an N dangling bond (backed by two Si) near the interface of Si3N4 on the polar faces of GaN, 2.5 Å into the amorphous Si3N4 from interface 2, the N face, (000-1), of GaN against Si3N4 by HSE (remark: one site in one model; shallow levels aren't counted) -> stable defect charge at E$_F$ − E$_V$ = 0, with E$_V$ that of GaN 1 e, charge state with the lowest formation energy for E$_F$ at the CBM of GaN -1 e
V_O defect in the interface region of Al$_2$SiO$_5$ on GaN(0001), d = 3.3 Å into a-Al$_2$SiO$_5$ from interface 1 (GaN Ga face (0001) / Al$_2$SiO$_5$), site bonded to 2×Al + 1×Si by HISS (remark: one site in one model; shallow levels aren't counted; includes a wider rearrangement of the stack; a lower structure may be missing) -> stable defect charge at E$_F$ − E$_V$ = 0, with E$_V$ that of GaN 2 e, charge state with the lowest formation energy for E$_F$ at the CBM of GaN 0.00 e
N_O substitutional defect near the Al$_2$O$_3$/GaN(0001) interface, z = 0.8 Å into the a-Al$_2$O$_3$ from interface 1, GaN Ga face (0001) against amorphous Al$_2$O$_3$, coordinated by 2 Al and 1 Ga by TASK (remark: one site in one model; shallow levels aren't counted) -> stable defect charge at E$_F$ − E$_V$ = 0, with E$_V$ that of GaN 1 e, charge state with the lowest formation energy for E$_F$ at the CBM of GaN -1 e
gallium vacancy near the heterointerface of pseudomorphic Al$_{0.25}$Ga$_{0.75}$N grown on GaN(0001), 4.2 Å into the GaN from interface 2 (N-face (000$\bar{1}$) GaN against Al$_{0.25}$Ga$_{0.75}$N), site bonded to 4 N by HISS (remark: one site in one model; shallow levels aren't counted; the defect moves or rebonds away from this site; includes a wider rearrangement of the stack; a broken-symmetry spin state) -> stable defect charge at E$_F$ − E$_V$ = 0, with E$_V$ that of GaN 4 e, charge state with the lowest formation energy for E$_F$ at the CBM of GaN -3 e
H-decorated V_O near the interface between SiO$_2$ and the polar GaN surfaces, depth 2.5 Å in a-SiO$_2$ from interface 1 with the Ga face (0001) of GaN by HISS (remark: one site in one model; shallow levels aren't counted; the passivant doesn't stay bonded at the defect; the defect moves or rebonds away from this site) -> stable defect charge at E$_F$ − E$_V$ = 0, with E$_V$ that of GaN 3 e, charge state with the lowest formation energy for E$_F$ at the CBM of GaN -1 e
Al vacancy near the heterointerface of Al$_{0.5}$Ga$_{0.5}$N grown pseudomorphically on GaN(0001), d = 1.0 Å into Al$_{0.5}$Ga$_{0.5}$N from interface 2, (000$\bar{1}$) N-face of GaN abutting Al$_{0.5}$Ga$_{0.5}$N, NN: 4 N by TASK (remark: one site in one model; shallow levels aren't counted; the defect moves or rebonds away from this site) -> stable defect charge at E$_F$ − E$_V$ = 0, with E$_V$ that of GaN 3 e, charge state with the lowest formation energy for E$_F$ at the CBM of GaN -3 e